chalcopyrite BeSiAs2 (space group I-42d, No. 122), put: acceptor, on: cation, density: saturated, kelvin: 300, level: hse06-edges by py-sc-fermi, on r2SCAN's energies with HSE06's band edges -> common logarithm of the number of mobile holes per cubic centimetre at 300 K 16.8, log₁₀(incorporated acceptor concentration/cm⁻³) 17.9, EF − EV at 300 K 0.16 eV